DFT results

compound & symmetry & system & method & remark & result & measured \\
\hline
ordered Hf$_{0.5}$Zr$_{0.5}$Fe$_{2}$ & F$\bar{4}$3m, No. 216 & in the unit cell of HfFe$_{4}$Pd & DFT (PBEsol) & - & density of states within about 0.2 eV of the Fermi level 1.097 states/eV per atom; spin polarisation near the Fermi level -16.17 %; shear modulus (Hill average) 78.57 GPa; Young's modulus (Hill average) 207.7 GPa; elastic constant C11 273.6 GPa; elastic constant C12 154.4 GPa & - \\
Ca$_{2}$Sc$_{3}$Se$_{6}$ & C2/m, No. 12 & - & r²SCAN+D3(BJ)-ATM & - & density of states within about 0.4 eV of the Fermi level 0.345 states/eV per atom & - \\
K$_{2}$AgAuTe$_{2}$ & C2/m, No. 12 & - & DFT-LDA & - & formation energy -0.51 eV/atom & - \\
Ge2H2Cl4 & P21/c & - & HSE06+D3(BJ) & - & volume 23.4 Å³/atom & - \\
CdZn$_{3}$S$_{3}$Se & R3m, No. 160 & - & DFT (PBEsol) & - & formation energy -0.50 eV/atom & - \\
Na$_{2}$MnSnSe$_{4}$ & I$\bar{4}$, No. 82 & - & DFT-LDA & - & volume 26.7 Å³/atom & - \\
FeCo$_{4}$In$_{5}$ & P4/mmm, No. 123 & +1.6% [110] uniaxial strain & optPBE-vdW & - & density of states within about 0.2 eV of the Fermi level 0.796 states/eV per atom; spin polarisation near the Fermi level -9.83 %; largest spin moment on one atom 2.156 μB & - \\
Fe5Co3NiPd & Cm & +1.5% uniaxial strain along [010], other dimensions held & DFT (PBEsol) & - & mean distance to the nearest neighbour 2.397 Å; shortest distance from Pd to its first shell of neighbours 2.475 Å; longest distance from Pd to its first shell of neighbours 2.856 Å & - \\
CrAsSiO & Pmma & - & DFT (PBEsol) & - & density of states within about 0.2 eV of the Fermi level 0.431 states/eV per atom; spin polarisation near the Fermi level 23.25 %; largest spin moment on one atom 2.337 μB & - \\
Cu$_{2}$PbS$_{2}$Te & Imm2, No. 44 & - & WC & doubtful: it includes the strain energy of another functional's geometry & formation energy -0.17 eV/atom & - \\
Ta$_{3}$PtS$_{4}$Te$_{4}$ & R3m, No. 160 & - & r2SCAN meta-GGA & - & density 7.888 g/cm³; mean distance to the nearest neighbour 2.522 Å; lattice constant a 7.317 Å; lattice constant c 18.75 Å; mean distance from the Ta site to its 3 nearest neighbours 2.408 Å & - \\
Sr$_{3}$As$_{2}$ & Fdd2, No. 43 & - & HSE06 hybrid DFT & - & calculated band gap 1.44 eV & - \\
Ba$_{2}$MgSeO$_{6}$ & Fm$\bar{3}$m, No. 225 & - & MACE-MPA-0 (machine-learned potential) & - & bulk modulus 119 GPa & - \\
SrPtO$_{3}$ & Imma, No. 74 & - & r2SCAN meta-GGA & - & lattice constant a 5.516 Å; lattice constant b 7.916 Å; lattice constant c 5.779 Å; density 8.705 g/cm³; mean distance to the nearest neighbour 2.116 Å & - \\
CsLaSn2O6 & P4/mmm & -1% uniaxial strain along [001] & r2SCAN meta-GGA & doubtful & hole mass (harmonic mean over directions) 2.061 m_e & - \\
ordered CaS$_{0.8}$Se$_{0.2}$ & C2/m, No. 12 & under +2.25% shear between [001] and [010] & HSE06 hybrid DFT & - & calculated band gap 3.24 eV & - \\
MgLa$_{2}$Zn$_{3}$Al$_{4}$ & P$\bar{4}$m2, No. 115 & - & PET-OMAD-S (machine-learned potential) & without LO-TO splitting & highest zone-center phonon 327 cm-1 & - \\
Pb5GeSe3S3 & P4/mmm & on the lattice of Pb5SnSe3S3 & DFT (PBEsol) & - & elastic constant C44 17.31 GPa; Poisson's ratio (Hill average) 0.256; longitudinal speed of sound in a polycrystal 3.489 km/s; transverse speed of sound in a polycrystal 1.998 km/s; elastic Debye temperature 221.1 K & - \\
BeZn$_{3}$Se$_{4}$ & P$\bar{4}$3m, No. 215 & +1.5% [001] uniaxial strain & MS-B86bl & - & hole mass (harmonic mean over directions) 0.356 m_e; energy relative to the unstrained cell 1.397 meV/atom; uniaxial stress, positive in tension 1.348 GPa & - \\
alpha-cristobalite GeO2 & P41212 & +2.4% biaxial strain in the (100) plane, other dimensions held & HSE06+BSE & - & binding energy of the lowest direct exciton 1.056 eV; refractive index at 589 nm with excitons 1.726 & unstrained GeO2 (quartz, P3121): refractive index 1.735 \\
La2RhIn4Pb2 & I4/mmm & - & DFT (PBEsol) & - & lowest optical phonon at the zone centre (negative if imaginary) 37.40 cm⁻¹ & - \\
V2WFe2 & R-3m & - & r2SCAN meta-GGA & doubtful & calculated band gap 0.00 eV & - \\
ZrTeFI & R3m, No. 160 & - & HLE17 & - & calculated band gap 1.09 eV & - \\
Ta$_{3}$WB$_{3}$ & R3m, No. 160 & - & MACE-MPA-0 (machine-learned potential) & - & lowest optical phonon at the zone centre (negative if imaginary) 65.88 cm⁻¹ & - \\